First-principles data

crystal, symmetry, system, theory, total energy with respect to the CuPt structure type [meV/atom]
intermetallic CoFe, Cmmm, -, MACE-MPA-0 (machine-learned potential), -63.22
TaCu, Pm-3m, started as CsCl type, PET-OMat-S (machine-learned potential), -71.10